DFT results

formula  symmetry  theory  result
trigonal CsLu(SeO4)2  P-3  r2SCAN  elastic tensor component C15 -1.1 GPa
MoS2  P-6m2  r2SCAN+rVV10 shifted to the HSE06 gap  calculated absorption onset relative to the band gap 0.38 eV; energy at which direct absorption first reaches 10 per micrometre 2.19 eV; direct-transition absorption coefficient α(589 nm) 0.00 per μm; ideal solar cell efficiency for a 0.5 μm thick absorber with direct absorption only 15.5 %
monoclinic Pd5Ag2Bi2  C2/m  r2SCAN  mean Bader charge on palladium atoms -0.22 e; mean Bader charge on silver atoms 0.07 e; mean Bader charge on bismuth atoms 0.48 e
orthorhombic La4Pd3Cu  Pmm2  r2SCAN  calculated electronic band gap 0.00 eV
monoclinic Hf2V3Ge4  P21/c  r2SCAN  calculated electronic band gap 0.00 eV
triclinic C8H16Ba2O14  P-1  r2SCAN+rVV10  mean Bader charge on barium atoms 1.71 e; mean Bader charge on hydrogen atoms 0.49 e; mean Bader charge on carbon atoms 0.85 e; mean Bader charge on oxygen atoms -1.29 e
hexagonal Mg4RuPtSi2  P-6m2  r2SCAN  volume-specific absorption cross-section σ_abs/V of a small sphere in H₂O (400–700 nm) 17 μm²/μm³; volume-specific absorption cross-section σ_abs/V of a small sphere in H₂O (700–1350 nm) 4.4 μm²/μm³
tetragonal La2Ni4Sn3Sb  P-4m2  r2SCAN  DOS at the Fermi level (SOC included) 0.58 per eV per atom
monoclinic GaV2Cl6  C2/m  HSE06  calculated electronic band gap 1.26 eV
tetragonal SrScSb  I4/mmm  r2SCAN+rVV10  magnitude of the spin contribution to the scandium magnetic moment in the presence of SOC 0.53 μ_B; total spin mag. moment incl. SO coupling 0.87 μB per formula unit
tetragonal Rb3NiH5  P4/mbm  r2SCAN  in-plane (ab) electron effective mass 1.5 m0; m_e* along c 0.97 m0
hexagonal Zr5Ge3Si  P63/mcm  r2SCAN  ρ × λ (worst axis) 32.9 ×10⁻¹⁶ Ω m²